Simulation summary

## Cs2KBr3 (P-3m1, #164)
DFT-PBEsol results
computed minimum direct band gap: 4.251 eV

## RbNa2SbSeS3 (Cm, #8)
PET-OMAD-S+D3(BJ) (machine-learned potential) results
heat of formation: -0.9 eV/atom